Computed values

We ran PET-MAD-S 1.6 (machine-learned potential) on V$_5$S$_4$(101) in No. 87 (thickness t = 11.8 Å) and found that its E$_{surf}$ is 1.6 J/m2.

We ran WC on BiKSSe(11$\bar{2}$0) in No. 160 (thickness t = 8.3 Å) (remark: doubtful: it includes the strain energy of another functional's geometry) and found that its E$_{surf}$ is 0.4 J/m2.

We ran hybrid DFT (HSE06) on AlY(001) in No. 63 (thickness t = 8.8 Å) (remark: doubtful: it includes the strain energy of another functional's geometry) and found that its E$_{surf}$ is 1.2 J/m2.

We ran hybrid DFT (HSE06) on ZnRh$_2$B(110) in No. 63 (thickness t = 5.6 Å) (remark: doubtful: it includes the strain energy of another functional's geometry) and found that its E$_{surf}$ is 2.1 J/m2.

We ran hybrid DFT (HSE06) on the (110) surface of Sc3Ir2Zn in P4/mmm (6.7 Å film) (remark: doubtful: it includes the strain energy of another functional's geometry) and found that its E$_{surf}$ is 1.7 J/m2.

We ran r²SCAN+D3(BJ)-ATM on the (11-20) surface of IrO3 in R-3c (4.8 Å film) and found that its E$_{surf}$ is 1.3 J/m2.

We ran hybrid DFT (HSE06) on the (100) surface of ZrNbSn in I4/mmm (8.0 Å film) (remark: doubtful: it includes the strain energy of another functional's geometry) and found that its E$_{surf}$ is 2.2 J/m2.

We ran DFT-PBEsol on the (001) surface of AuAsTe in C2/m (19.7 Å film) and found that its E$_{surf}$ is 0.3 J/m2.

When the (010) surface of Cs2PbZn2S4 in C2/m (4.0 Å film) is calculated with hybrid DFT (HSE06), the E$_{surf}$ is 0.2 J/m2.

We ran DFT (r2SCAN) on WHfMn$_2$O$_8$(010) in No. 65 (thickness t = 3.5 Å) (remark: not the ground state) and found that its E$_{surf}$ is 0.5 J/m2.

When Ga$_2$AgAu$_2$Sc(11$\bar{2}$0) in No. 164 (thickness t = 4.4 Å) is calculated with DFT (LDA) (remark: doubtful: it includes the strain energy of another functional's geometry), the E$_{surf}$ is 1.3 J/m2.

When TiSc$_4$As$_5$(100) in No. 87 (thickness t = 8.4 Å) is calculated with SCAN+rVV10 (remark: doubtful: it includes the strain energy of another functional's geometry), the E$_{surf}$ is 1.2 J/m2.

We ran PET-OMat-S (machine-learned potential) on CsC$_8$(10$\bar{1}$0) in No. 191 (thickness t = 8.6 Å) and found that its E$_{surf}$ is 2.4 J/m2.

Measurements on Au (Fm-3m) find a mean surface energy of 1.37 J/m² (in ultra high vacuum or helium). We ran DFT (r2SCAN) on fcc Au(11$\bar{2}$0) (thickness t = 10.3 Å) and found that its E$_{surf}$ is 1.1 J/m2.

When In$_2$PdCa(001) in No. 63 (thickness t = 15.5 Å) is calculated with HSE03 (remark: doubtful: it includes the strain energy of another functional's geometry), the E$_{surf}$ is 1.1 J/m2.

When Zn$_3$Y(001) in No. 62 (thickness t = 5.0 Å) is calculated with PET-OMAD-S (machine-learned potential), the E$_{surf}$ is 1.2 J/m2.